Within BEEF-vdW on rescaled rev-vdW-DF2 geometries, Co(0001) (FM state) with Zn on one Co site 1.9 Å deep (remark: the same calculation in rev-vdW-DF2 missed its lab check on pure metals) is found to have a substitution energy (Zn taken from solid Zn, Co returned to ferromagnetic solid Co) of 0.32 eV and a segregation energy (from the like site 4.0 Å deep, negative if this site is favored) of 0.11 eV.